Calculated properties

compound, space group, case, method, remark, result
Li4Ni, I4/mmm, -, PBEsol, -, mass density 1.898 g/cm^3; average distance from each atom to its closest neighbor 2.571 angstrom; a 2.647 angstrom; unit cell dimension c 21.60 angstrom; mean separation ⟨d⟩ between lithium and its 12 closest neighbors 2.853 angstrom
orthorhombic CrWMn2O8, "Amm2, orthorhombic", 1 + 1 superlattice, r²SCAN, -, mass density 5.011 g/cm^3; average distance from each atom to its closest neighbor 1.773 angstrom; a 6.500 angstrom; b 5.724 angstrom; unit cell dimension c 8.439 angstrom; mean separation ⟨d⟩ between chromium and its 4 closest neighbors 1.670 angstrom
monoclinic Ag2AlInSe4, "Pm, monoclinic", 1 + 1 superlattice, r²SCAN, -, mass density 5.249 g/cm^3; average distance from each atom to its closest neighbor 2.465 angstrom; a 6.005 angstrom; b 4.181 angstrom; unit cell dimension c 8.485 angstrom; β (conventional cell) 90.11 degrees
tetragonal Mg2Ag2AsP, "P4mm, tetragonal", 1 + 1 superlattice, r²SCAN, -, mass density 5.595 g/cm^3; average distance from each atom to its closest neighbor 2.647 angstrom; a 4.006 angstrom; unit cell dimension c 6.848 angstrom; mean separation ⟨d⟩ between phosphorus and its 9 closest neighbors 2.767 angstrom; mean separation ⟨d⟩ between arsenic and its 9 closest neighbors 2.816 angstrom
tetragonal Co2AgSn, "P4/mmm, tetragonal", -, PBEsol, -, mass density 10.27 g/cm^3; average distance from each atom to its closest neighbor 2.647 angstrom; a 4.028 angstrom; unit cell dimension c 3.434 angstrom; mean separation ⟨d⟩ between tin and its 12 closest neighbors 2.714 angstrom
La2AgAuO4, P2, 2 + 2 superlattice, HSE06, -, mass density 7.344 g/cm^3; average distance from each atom to its closest neighbor 2.225 angstrom; a 3.862 angstrom; b 8.514 angstrom; unit cell dimension c 8.896 angstrom; β (conventional cell) 91.75 degrees
Mn10FeCo, Cmmm, 1 + 1 superlattice, PBEsol, doubtful, mass density 8.699 g/cm^3; average distance from each atom to its closest neighbor 2.434 angstrom; a 3.480 angstrom; b 10.61 angstrom; unit cell dimension c 6.866 angstrom; mean separation ⟨d⟩ between cobalt and its 12 closest neighbors 2.444 angstrom
tetragonal Hf4Au2AlIn, "P4/nmm, tetragonal", 2 + 2 superlattice, r²SCAN, -, mass density 13.45 g/cm^3; average distance from each atom to its closest neighbor 2.978 angstrom; a 4.284 angstrom; unit cell dimension c 16.81 angstrom; mean separation ⟨d⟩ between aluminum and its 12 closest neighbors 2.980 angstrom; mean separation ⟨d⟩ between indium and its 12 closest neighbors 3.041 angstrom
triclinic Pd6CuAuIn2, "P-1, triclinic", 2 + 2 superlattice, r²SCAN, -, mass density 11.89 g/cm^3; average distance from each atom to its closest neighbor 2.712 angstrom; a 4.737 angstrom; b 7.620 angstrom; unit cell dimension c 9.480 angstrom; mean separation ⟨d⟩ between copper and its 12 closest neighbors 2.794 angstrom
LaCuHg2, Cmcm, -, r²SCAN, -, mass density 10.64 g/cm^3; average distance from each atom to its closest neighbor 2.941 angstrom; a 6.563 angstrom; b 12.36 angstrom; unit cell dimension c 4.644 angstrom
BaSrPb4, P21/m, 2 + 2 superlattice, r²SCAN, -, mass density 7.983 g/cm^3; average distance from each atom to its closest neighbor 3.205 angstrom; a 5.369 angstrom; b 4.909 angstrom; unit cell dimension c 16.63 angstrom; β (conventional cell) 90.92 degrees
tetragonal Cr6CuPt, "P-4m2, tetragonal", 2 + 2 superlattice, PBEsol, -, mass density 10.04 g/cm^3; average distance from each atom to its closest neighbor 2.270 angstrom; a 4.548 angstrom; unit cell dimension c 9.124 angstrom; mean separation ⟨d⟩ between platinum and its 12 closest neighbors 2.576 angstrom; mean separation ⟨d⟩ between copper and its 12 closest neighbors 2.515 angstrom
tetragonal Zn2SnGeAs4, "I-4, tetragonal", 1 + 1 superlattice, HSE06, doubtful: a label or description may not fit the structure that was computed, mass density 5.360 g/cm^3; average distance from each atom to its closest neighbor 2.475 angstrom; a 5.787 angstrom; unit cell dimension c 11.50 angstrom; mean separation ⟨d⟩ between tin and its 4 closest neighbors 2.606 angstrom; mean separation ⟨d⟩ between germanium and its 4 closest neighbors 2.448 angstrom
monoclinic TiNbW2C3, "P2/m, monoclinic", 2 + 2 superlattice, r²SCAN, -, mass density 11.12 g/cm^3; average distance from each atom to its closest neighbor 2.113 angstrom; a 5.293 angstrom; b 3.077 angstrom; unit cell dimension c 10.18 angstrom; β (conventional cell) 101.4 degrees
trigonal Cu2C2N2SeS, "P3m1, trigonal", 2 + 2 superlattice, HSE06, -, mass density 3.135 g/cm^3; average distance from each atom to its closest neighbor 1.496 angstrom; a 4.002 angstrom; unit cell dimension c 22.16 angstrom; average distance from S to the nearest atom 1.657 angstrom; average distance from Se to the nearest atom 1.819 angstrom
MoV4, I4/m, -, r²SCAN, -, mass density 7.237 g/cm^3; average distance from each atom to its closest neighbor 2.601 angstrom; a 6.745 angstrom; unit cell dimension c 3.023 angstrom; mean separation ⟨d⟩ between molybdenum and its 8 closest neighbors 2.602 angstrom
tetragonal Zr8FeNiCo2, "P422, tetragonal", 1 + 1 superlattice, r²SCAN, -, mass density 7.221 g/cm^3; average distance from each atom to its closest neighbor 2.693 angstrom; a 6.307 angstrom; unit cell dimension c 5.562 angstrom; mean separation ⟨d⟩ between iron and its 10 closest neighbors 2.702 angstrom; mean separation ⟨d⟩ between nickel and its 10 closest neighbors 2.752 angstrom
trigonal Fe3Ni3C2, "P321, trigonal", 1 + 1 superlattice, PBEsol, -, mass density 7.950 g/cm^3; average distance from each atom to its closest neighbor 1.880 angstrom; a 4.531 angstrom; unit cell dimension c 4.318 angstrom; mean separation ⟨d⟩ between iron and its 2 closest neighbors 1.882 angstrom; mean separation ⟨d⟩ between nickel and its 2 closest neighbors 1.879 angstrom
cubic Lu3InC, "Pm-3m, cubic", -, r²SCAN, -, mass density 9.995 g/cm^3; average distance from each atom to its closest neighbor 2.581 angstrom; a 4.766 angstrom; mean separation ⟨d⟩ between indium and its 12 closest neighbors 3.370 angstrom
orthorhombic VAu2, "Immm, orthorhombic", -, PBEsol, -, mass density 15.52 g/cm^3; average distance from each atom to its closest neighbor 2.747 angstrom; a 3.170 angstrom; b 3.566 angstrom; unit cell dimension c 8.421 angstrom; mean separation ⟨d⟩ between gold and its 12 closest neighbors 2.845 angstrom
orthorhombic VMoGe4, "Cmmm, orthorhombic", 1 + 1 superlattice, r²SCAN, -, mass density 8.187 g/cm^3; average distance from each atom to its closest neighbor 2.654 angstrom; a 4.659 angstrom; b 8.184 angstrom; unit cell dimension c 4.654 angstrom; mean separation ⟨d⟩ between molybdenum and its 10 closest neighbors 2.698 angstrom
orthorhombic InGaBiAs, "Pmm2, orthorhombic", 1 + 1 superlattice, r²SCAN, -, mass density 6.455 g/cm^3; average distance from each atom to its closest neighbor 2.622 angstrom; a 4.351 angstrom; b 4.409 angstrom; unit cell dimension c 6.281 angstrom; mean separation ⟨d⟩ between indium and its 4 closest neighbors 2.765 angstrom
rhombohedral Ba4Pt2CuAu, "R3m, rhombohedral", 2 + 2 superlattice, r²SCAN, -, mass density 6.358 g/cm^3; average distance from each atom to its closest neighbor 3.003 angstrom; a 4.647 angstrom; unit cell dimension c 100.6 angstrom; mean separation ⟨d⟩ between copper and its 3 closest neighbors 2.683 angstrom; mean separation ⟨d⟩ between gold and its 3 closest neighbors 2.683 angstrom
monoclinic MgCdC3, "P2/m, monoclinic", 1 + 1 superlattice, r²SCAN, -, mass density 4.720 g/cm^3; average distance from each atom to its closest neighbor 1.728 angstrom; a 5.187 angstrom; b 4.705 angstrom; unit cell dimension c 5.240 angstrom; β (conventional cell) 108.1 degrees